Calculated properties

zinc-blende GaAs in F-43m, Sc on Ga's site, in the growth that favours it most, with chemical potentials relative to the elements of -3.19 eV for Sc and -0.9 eV for Ga by r2SCAN with HSE06 band edges (remark: not checked against measurements) → formation energy with Fermi level at valence band top (charge 0) 1.66 eV, formation energy with Fermi level at valence band top (charge -1) 3.67 eV, formation energy with Fermi level in mid gap 1.66 eV
rhombohedral BaTiO₃, Hf_Ba defect, dopant-favourable growth limit, (Δμ_Hf, Δμ_Ba) = (-2.57, -2.32) eV with respect to the elements by r2SCAN with HSE06 band edges (remark: not checked against measurements) → formation energy with Fermi level at valence band top (charge +2) -4.64 eV, formation energy with Fermi level in mid gap -0.68 eV